Calculated properties

| compound | space group | system | method | remark | result |
|---|---|---|---|---|---|
| intermetallic CoCu | Pm-3m | - | DFT-LDA | doubtful: it includes the strain energy of another functional's geometry | total-energy difference E − E_P-6m2 108.1 meV atom⁻¹ |
| vanadium titanium molybdenum oxide (V2TiMoO8) | Cmmm | - | DFT (PBE) | - | total magnetic moment per atom 0.32 μB/atom |
| Ag4AsF | R-3m | - | DFT (r2SCAN) | - | N(E) within ~0.2 eV of E_F 0.158 states/eV per atom |
| zinc metasilicate | Ibam | under biaxial strain of -1% in the (100) plane | MACE-MPA-0 (machine-learned potential) | - | energy relative to the unstrained structure 1.287 meV atom⁻¹; average in-plane stress (tensile positive) -1.405 GPa |